Simulation summary

Calculations on NbCl5 on amorphous HfO2 with 6.7 OH/nm² (associative (non-dissociative) adsorption at 0.84 nm⁻²) with RPBE-D3//r2SCAN+rVV10 (remark: not checked against measurements; one small patch, and a learned potential made the glass; a bond of the surface opens) yield an adsorption energy (negative if bound) of -1.98 eV.
Calculations on substitutional Ge in diamond (C) (electrically neutral, 1x10^20 defects/cc) with PBEsol (partly with r2SCAN force constants) + T-matrix and Boltzmann transport (remark: the same calculation in r2SCAN missed its lab check) yield a lattice thermal conductivity at 300 K (free paths limited by boundaries to 20 nm) of 64.5 W/(m K), a lattice thermal conductivity at 300 K (free paths limited by boundaries to 100 nm) of 173 W/(m K) and a lattice thermal conductivity at 300 K (free paths limited by boundaries to 1000 nm) of 326 W/(m K).
Calculations on a C atom (bonded to 3 H and C) of intact adsorbed EtCOOH on clean Si-Co-Si trilayer-terminated CoSi2(111) (coverage 0.91 × 10¹⁴ cm⁻²) with r2SCAN on r2SCAN+rVV10 geometries (remark: at best metastable, as a reacted form is lower) yield a Bader charge of C (ground state) of 0.04 e.
With DFT-PBEsol, we obtain for anatase TiO2 with 2 In for Ti and 1 W for Ti in 8 formula units (lowest arrangement found, stress-free, space group P1, the ideal anatase cell's axes a ≤ b, single domain at 0 K and fixed strain) (remark: the same calculation in r2SCAN+rVV10 missed its lab check; the cell is polar, so this may be a frozen ferroelectric's response) a mean static permittivity of 42.8, a static permittivity along a of 40.0, a static permittivity along b of 67.9 and a static permittivity along c of 20.5.